interstitial O in non-crystalline In-Ga oxide of metal ratio In:Ga = 1:5 (site hosting a peroxo group at defect charge 0, one O having Ga neighbors at 2.00 and 2.02 Å, its partner Ga at 1.86 Å and In at 2.52 Å) was studied in DD-PBE0 (remark: a learned potential made the glass; not checked against measurements, and a related check on crystals missed; one site in one model), where its transition level below conduction band (0/-2) equals 1.68 eV and its transition level above valence band (0/-2) equals 2.74 eV.
Within rev-vdW-DF2, the decomposition of adsorbed SiH2OCH(CH2N(CH3)2)(CH3) to adsorbed 1-dimethylamino-2-propoxide and adsorbed SiH2 on Cu(111) (dmap: 1-dimethylamino-2-propoxide) is found to have a O-Si distance in the transition state (breaking bond) of 2.57 Å, a magnitude of the transition state's imaginary frequency (rigid slab) of 132 cm-1, a net Bader charge on the adsorbate in the transition state of -0.38 e and a zero-point correction to the forward barrier of -0.04 eV.
conversion of the ring species cyclo[CH2CH2CH2CH2CH]* to cyclo[CH2CH2CH2CHCH]* with release of H* onto Ru(10-15) was studied in harmonic transition-state theory on r2SCAN+rVV10//rev-vdW-DF2 (remark: the same calculation in rev-vdW-DF2 missed its lab check on barriers), where its log10 of the forward rate constant in s⁻¹ (200 °C) equals 13.0, its log10 of the forward rate constant in s⁻¹ (300 °C) equals 13.0, its log10 of the forward rate constant in s⁻¹ (400 °C) equals 13.0 and its log10 of the backward rate constant in s⁻¹ (300 °C, per site at unit coverages) equals 6.7.
Within r2SCAN+rVV10, HfI4 adsorbed on a full inhibitor layer of aniline (bound by aniline + OH* → C6H6N* + H2O; 4.2 per nm²) on a-HfO2 with an OH site density of 6.7 sites/nm² (lateral cell area: 1.19 nm²) (remark: not checked against measurements; one patch of a glass that a learned potential made) is found to have a molecular adsorption energy (negative if bound) of -0.58 eV.
(001)-oriented polar orthorhombic Hf0.5Zr0.5O2 (space group Pca2_1) between short-circuited (111)-oriented gold electrodes (film thickness 8 cation planes, chemically ordered alloy, face-centered cubic gold strained in-plane to match the film, atomically sharp interfaces, single-domain state, P measured from cubic fluorite) was studied in RPBE on r2SCAN+rVV10 geometries (remark: the same calculation in r2SCAN+rVV10 missed its lab check; an electrode reconstructed; includes any change in the interface's bonding), where its change in the electron barrier on polarization switching (pointing away from the electrode minus toward it) equals 0.05 eV.
fluorine incorporated in place of oxygen in an amorphous oxide of In, Ga and Zn in the atomic ratio 3:1:2 (O site, first coordination shell in the undefected structure: 3 In at 2.07, 2.13, 2.15 Å) was studied in HISS (remark: a learned potential made the glass; not checked against measurements; one site in one model; the ion has left its site, so it's more like an interstitial near a neutral vacancy), where its transition level below conduction band (+1/-1) equals -0.77 eV.
Within r2SCAN+rVV10, the reaction SiH3Cl(g) → SiH2Cl* + H* (dissociative adsorption) at two neighbouring rebonded atoms at a step's foot (bare Si and bare Si) on bare Si(001)-(2×1) surface with rebonded SB steps (4.73 nm² slab cell) (remark: not checked against measurements; the steps were kept buckled, though a level form with spins is lower in some methods) is found to have an adsorption energy before reaction (negative if bound) of -0.49 eV.
the gas-phase reaction RuO4 + SiF(OH)(OSiH3)2 → RuO3(OSiF(OSiH3)2)(OH) (second reactant: a molecular model of a silanol beside a fluoride; surface modeled: silica) was studied in transition-state theory with Eckart tunneling on ωB97M-V//ωB97X-D3(BJ) (remark: not checked against measurements), where its log10 of the reaction probability per collision (100 °C, high-pressure limit) equals -22.2, its log10 of the reaction probability per collision (200 °C, high-pressure limit) equals -18.8, its log10 of the reaction probability per collision (300 °C, high-pressure limit) equals -16.6 and its log10 of the reaction probability per collision (400 °C, high-pressure limit) equals -15.1.